First-principles data

Task: estimate the learned potential, on a structure that it relaxed and DFT didn't result for the H₃Mo₁₆Ta₂Te₂₄(001) surface [P-1] (slab: large).
Answer: adsorption energy of C by a learned potential, on a structure that it relaxed and DFT didn't 3.46 eV, adsorption energy of O by a learned potential, on a structure that it relaxed and DFT didn't -0.41 eV and adsorption energy of C less that of O by a learned potential, on a structure that it relaxed and DFT didn't 3.87 eV

Q: What does learned potential, on a structure that it relaxed and DFT didn't give for the (001) surface of Co2NiPt3 [Cmmm]?
A: The adsorption energy of C by a learned potential, on a structure that it relaxed and DFT didn't is 1.36 eV.

Q: What does learned potential, on a structure that it relaxed and DFT didn't give for the BeFePt₂(102) surface [P4/mmm] (slab: large)?
A: The adsorption energy of C by a learned potential, on a structure that it relaxed and DFT didn't is 2.72 eV, the adsorption energy of O by a learned potential, on a structure that it relaxed and DFT didn't is -0.45 eV and the adsorption energy of C less that of O by a learned potential, on a structure that it relaxed and DFT didn't is 3.17 eV.

Task: estimate the learned potential, on a structure that it relaxed and DFT didn't result for the Pd₃Se₂(10-11) surface [R32] (slab: large).
Answer: adsorption energy of C by a learned potential, on a structure that it relaxed and DFT didn't 3.46 eV, adsorption energy of CH3 by a learned potential, on a structure that it relaxed and DFT didn't 1.04 eV and adsorption energy of C less that of CH3 by a learned potential, on a structure that it relaxed and DFT didn't 2.42 eV